Ag adatom on freestanding 1H-MoS2 (monolayer) with a triple S-column vacancy around one ring, adatom at its binding site by r²SCAN+rVV10 -> Bader charge of Ag 0.01 e, Hirshfeld moment of Ag 0.02 μB, net spin moment 1 μB, shortest Ag-Mo distance 2.75 Å
CNb in #225, interstitial Co atom by r²SCAN -> Bader charge of Co 0.13 e, magnetic moment of Co 0.0 μB, relaxation volume 14.2 Å³, shortest Co-C distance 1.93 Å, shortest Co-Nb distance 2.27 Å
gas-phase reaction SiMe3(OiPr) → SiHMe3 + Me2CO by ωB97M-V//PBE0-D3(BJ) (remark: not checked against measurements) -> reaction enthalpy at 298 K 155.0 kJ/mol, Gibbs energy of reaction at 298 K and 1 bar 103 kJ/mol, Gibbs energy of reaction at 500 K and 1 bar 67 kJ/mol, Gibbs energy of reaction at 700 K and 1 bar 31 kJ/mol
monoclinic P21/c HfO2 co-doped with Lu (12.5%) and Ta (12.5%) on the cation sublattice, cell and ions relaxed to zero stress, single Hf24Lu4Ta4O64 SQS cell by DFT-LDA (remark: not checked against measurements) -> shortest edge of the pseudocubic cell 5.051 Å, middle edge of the pseudocubic cell 5.151 Å, longest edge of the pseudocubic cell 5.210 Å
uncovered W(110) vs. NH2/NH-terminated amorphous Si3N4 (4.3 and 4.3 per nm² respectively), initial uptake of HfCl4 after the inhibitor CF3COOH (100 Pa; a layer with a one-molecule gap in each cell wherever it stays), precursor gas at 10 Pa by transition-state theory on rev-vdW-DF2//r²SCAN+rVV10 (no better than guessing on published processes) (remark: this method missed its lab check on sticking probabilities; first steps on ideal surfaces, not a film's selectivity; one patch of a glass that a learned potential made; the slab has a lower form; this approach missed its lab check on selectivity; uptake on Si3N4 may be too high; uptake on W(110) is rough) -> log10 of the uptake rate on W(110) over that on Si3N4 (150 °C) 6.3
IrCl adsorbed on Ir(111) precovered with 16.5 Si per nm², 1.03 nm² cell by rev-vdW-DF2 (remark: the surface itself rearranges; the layer rearranges into a lower form than its reference; an adsorbed state may be short-lived; the layer is metastable) -> shortest bond from adsorbate Ir to surface Si 2.27 Å, shortest bond from adsorbate Ir to surface Ir 3.06 Å, Ir-Cl bond length within the adsorbate 2.25 Å
parallel-aligned GaS homobilayer with AbbA-BccB stacking order, stacking order: bottom → top, anions: uppercase by rev-vdW-DF2 (remark: not checked against measurements) -> valence band maximum relative to the vacuum above -6.147 eV, conduction band minimum relative to the vacuum above -4.105 eV
reduced-density amorphous InGaZnO4 (ρ = 5.24 g cm⁻³), O atom (of those within 4 Å) whose 1s level changes most at an O vacancy holding two H (charge 0) by LAK on r²SCAN geometries (remark: such values missed their lab check; a learned potential made the glass; some sites include a lasting rearrangement of the glass) -> size of the quadrupole coupling C_Q of ¹⁷O (mean over 8 sites) 3.21 MHz, size of the quadrupole coupling C_Q of ¹⁷O (lowest of 8 sites) 1.10 MHz, size of the quadrupole coupling C_Q of ¹⁷O (highest of 8 sites) 4.64 MHz, scatter (1σ) of the size of the quadrupole coupling C_Q of ¹⁷O (over 8 sites) 1.32 MHz
S substituting for Mo at the coincidence interface of tetragonal MoSi2(110) with bcc Ta(110), Γ = 1/1.06 atoms/nm², 3:7 interface supercell, twisted by 24.7°, Ta lattice strained 1.4% and -3.1% by GGA-PBEsol (remark: the same calculation in r2SCAN missed its lab check; an idealized interface, with no sites tried inside the Ta; the conductor would break within itself first) -> Rice-Wang change in the work of separation per solute atom (negative if embrittling) (solute on the Ta fracture surface) -4.39 eV
Cl substituting for Al at the coincidence interface of Al3Sc(111) with Si-terminated 3C-SiC(111), solute coverage 1 atom per 1.16 nm², 4:13 coincidence cell, 13.9° rotation, SiC strained 4.1% and 4.1% by r²SCAN (remark: not checked against measurements; an idealized interface, with no sites tried inside the SiC; the conductor would break within itself first; includes a transfer of charge that parted faces wouldn't have) -> free-surface segregation energy from a substitutional site in bulk Al3Sc (negative if bound) (solute on the SiC fracture surface) -3.64 eV
an extra Al atom in amorphous ZnSnO3, charge +3, Fermi level at mid-gap, mean over cells' lowest sites by r²SCAN+rVV10 on r²SCAN geometries (remark: not checked against measurements; a learned potential made the glass) -> solution energy (against bulk Al) -6.62 eV, solution energy (against a free Al atom) -10.36 eV
clean TiN(100), O atom (in C5H9O2; bonded to C, and to Ti of the surface; one of 2 alike) of reacted tBuCOOH (split into C5H9O2 (on Ti) and H (on Ti)), 0.86 nm⁻² coverage by r²SCAN ΔSCF on r²SCAN+rVV10 geometries (remark: not checked against measurements; other products may be lower) -> core-level O 1s binding-energy shift (relative to O bonded to C in gaseous tBuCOOH, after adding the adsorbate-free surface's work function) -3.11 eV, initial-state part of the O 1s shift (relative to O bonded to C in gaseous tBuCOOH, after adding the adsorbate-free surface's work function) -0.38 eV, final-state (screening) part of the O 1s shift (relative to O bonded to C in gaseous tBuCOOH, after adding the adsorbate-free surface's work function) -2.73 eV